| Compound | Space group | Case | Functional | E_strained − E_unstrained [meV/atom] | Uniaxial stress σ (positive in tension) [GPa] |
|---|---|---|---|---|---|
| CdHg₃S₂Te₂ | R3m | +1% [11̄00] uniaxial strain | MS-PBEl | 0.270 | 0.366 |